Formula; Symmetry; System; Functional; Remark; Result
SnC2Si5; P-42m; -; DFT-PBEsol; -; mean atomic volume 15.5 A^3/atom
Fe2Ni9Cu; P4/mmm, no. 123; H_i×, 48-atom cell, chemical potentials of the pure elements; MACE-MPA-0 (machine-learned potential); -; ΔEf -0.18 eV
Rb2Hg2SnI4; I4/mmm, no. 139; (101) surface plane, d_slab = 6.3 Å; DFT-PBEsol; -; ionization energy 4.39 eV
Ga2AlSb3; Pmm2, no. 25; In_Ga (site 2 of 3), substituted fraction x = 1/8; N12; -; substitutional energy 0.29 eV
NbSeBr3; P2/c; neutral Br vacancy (site 3 of 3), 40-atom cell; PBEsol+DMFT; -; "maximum dynamically screened moment of a d shell in the paramagnetic state 0.999 μB; largest unscreened (instantaneous) d-shell local moment 1.752 μB"
YCu3P2; C2/m, no. 12; -; PET-OMat-S (machine-learned potential); -; formation energy -0.58 eV atom⁻¹
Li4OBr2; I4/mmm, no. 139; -; rMS-RPBEl; -; calculated smallest direct gap 5.532 eV
SrSiAs2; -; (110) film, about 10 Å thick (on the ordered crystal's own axes), with Sb for the outermost As; DFT-HSE06; -; calculated band gap 1.49 eV
MoMn2Ga; Fm-3m; -; MACE-MPA-0 (machine-learned potential); -; mean atomic volume 13.2 A^3/atom
Au2Ag; Pnma, no. 62; -; EAM (force field); -; mean atomic volume 16.8 A^3/atom
SnAsTe3; R3m; sheet, 1 layer; DFT-HSE06; -; calculated band gap 0.00 eV
Y2Cu2O5; C2/m, no. 12; (010) surface plane, d_slab = 7.8 Å; r²SCAN+rVV10+SOC; -; specific surface energy 1.45 J/m2
Rb2GeBr2I2; I4/mmm, no. 139; -; PET-OMat-S+D3(BJ) (machine-learned potential); -; "elastic stiffness constant C44 2.15 GPa; polycrystalline Poisson's ratio ν (Hill average) 0.330; longitudinal acoustic velocity (polycrystalline average) 2.511 km/s; isotropic aggregate VS 1.266 km/s; θD from the mean sound velocity 124.5 K"
SrTcO3; -; (110) film, film thickness ~10 Å, plane indexed on the ordered lattice, Se replacing the outermost O atoms; DFT-HSE06; -; calculated smallest direct gap 1.247 eV
Ti4Mn3Rh; Pmmm, no. 47; Re_Mn (site 1 of 2), substituted fraction x = 1/12; DFT-r2SCAN; doubtful; "electronic DOS in a window of about ±0.4 eV centered on the Fermi energy 0.688 states/eV per atom; spin polarization ratio near the Fermi energy -61.46 %; net spin magnetisation per cell 6.264 μB; max. atomic spin moment ms 2.064 μB"
BaPt2Ga2; -; (100) film, ≈9-Å-thick layer; MS-B86bl; -; work function φ 3.26 eV